Simulation summary

We ran GGA-PBE on ordered GaP0.75As0.25 (Cm, no. 8) and found that its directional harmonic mean hole mass ⟨1/mh*⟩⁻¹ is 0.178 mₑ. When TiTa5Al2C4 (P3m1) (-0.8% uniaxial strain along [11-20]) is calculated with PET-MAD-S 1.6 (machine-learned potential), the mean atomic volume is 13.1 Å3/atom. When FeCoPt2 (Fm-3m) is calculated with GGA-PBE (remark: not the ground state), the calculated energy band gap is 0.00 eV. We ran PET-OMAD-S (machine-learned potential) on Ta2CSi (R-3m, no. 166) and found that its formation energy is -0.48 eV atom⁻¹. We ran PBE+D3(BJ) on ScSb3STe5 (R3m, no. 160) and found that its mean atomic volume is 29.4 Å3/atom. We ran GGA-PBEsol on PbZrO2Se (P4/mmm, no. 123) and found that its calculated energy band gap is 0.96 eV. When RhPtO4 (Pmmm) (+2.4% biaxial strain in the (001) plane) is calculated with r²SCAN, the DOS within ~0.4 eV of EF is 0.560 states/eV per atom. When VMoS3Se (P3m1) is calculated with PBE+D3(BJ), the density is 5.076 g/cc, the mean distance to the closest neighbouring atom is 2.392 angstrom, the cell length a is 3.177 angstrom, the unit-cell edge length c is 12.05 angstrom and the mean distance between the vanadium site and the 6 closest atoms is 2.404 angstrom.